Simulation summary

When one impact of a neutral 8 eV He atom on bare W(100) (incident along the normal, on a line that passes 1.21 Å from W at the top and 1.58 Å from W at the top, slab at 0 K, at the moment of the greatest force on the projectile) is calculated with r²SCAN (remark: not checked against measurements; one trajectory, not a mean), the E_pot − E_pot(slab at rest, projectile at ∞) is 7.25 eV.